In2CO (R-3m) was studied in WC, where its mean density of states in a window of roughly ±0.2 eV centred on EF equals 0.144 states/eV per atom.
ZnNiYSi2 (I-4m2) was studied in PBEsol, where its mean density of states in a window of roughly ±0.2 eV centred on EF equals 0.227 states/eV per atom, its Hill shear modulus equals 79.35 GPa, its Hill-averaged Young's modulus equals 197.4 GPa, its C11 equals 219.3 GPa, its C12 equals 65.04 GPa and its C13 equals 89.59 GPa.
Within r2SCAN, V2HfSiC4 (P3m1) is found to have a lowest optical phonon frequency at Γ (imaginary shown as negative) of 75.40 cm^-1.
Within r2SCAN, HfPbO4 (I41/a) is found to have a mean atomic volume of 12.0 Å³ per atom.